transition-state theory on PBEsol with r²SCAN+rVV10's prefactor gives an isolated cobalt adatom on the (111) surface of gold subjected to 1.5% tensile biaxial strain (remark: not checked against measurements; the prefactor is assumed, and may be tenfold off) a rate per path of exchange with a surface atom (25 °C) of 3.5 s⁻¹, a rate per path of exchange with a surface atom (100 °C) of 890 s⁻¹, a rate per path of exchange with a surface atom (250 °C) of 480000 s⁻¹ and a rate per path of exchange with a surface atom (400 °C) of 1.6e+07 s⁻¹.